First-principles data

| crystal | symmetry | system | method | remark | directional harmonic mean hole mass ⟨1/m_h*⟩⁻¹ [m_e] |
|---|---|---|---|---|---|
| In5P3S3 | Pmm2, No. 25 | - | DFT-LDA | doubtful | 1.119 |
| TaOI2 | C2/m, No. 12 | nanosheet, 2 layers | HSE06+D3 | doubtful | 0.965 |